Calculated properties

B11 TiAu in P4/nmm, Ge substituting for Au, 1 in 16 / r2SCAN / substitution energy: 0.50 eV
W$_{7}$Ta in No. 115, neutral H$_{i}$ defect, 32-atom supercell / r2SCAN / largest shift of a host atom: 0.067 Å
MoVTa, slab cut parallel to the (100) plane, slab thickness of about 8 Å, indexed in the ordered cell, V atoms nearest the surface replaced with Nb / PBEsol / density of states within about 0.2 eV of the Fermi level: 0.881 states/eV per atom
CrIr2Rh in I-4m2, (100) surface, 5.6 Å film / MACE-MPA-0 (machine-learned potential) / surface energy: 2.56 J/m2
Ni$_{4}$PdCo$_{2}$ in No. 166, (11$\bar{2}$0) surface, 6.3-Å-thick slab / r2SCAN / density of states within about 0.2 eV of the Fermi level: 0.969 states/eV per atom / spin polarisation near the Fermi level: -70.28 % / largest spin moment on one atom: 2.168 μB
Zr$_{3}$Sc$_{2}$C$_{4}$ in No. 12 / r²SCAN+SOC / density of states within about 0.2 eV of the Fermi level: 0.382 states/eV per atom
Ni$_{2}$MgH$_{3}$ in No. 64, (110) surface, 4.0-Å-thick slab / HSE06 (remark: doubtful) / work function: 3.65 eV
TaNO in I41md, (110) surface, 9.7 Å film / WC / electron affinity: 4.30 eV